Simulation summary

a Si vacancy with added 4 H near the interface of Si3N4 on Si(001), 3.8 Å into the Si from interface 1 by HISS (remark: one site in one model; the defect moves or rebonds away from this site; includes a wider rearrangement of the stack; not checked against measurements) → binding energy relative to 4 free H atoms (positive if bound), Fermi level at the CBM of Si 11.80 eV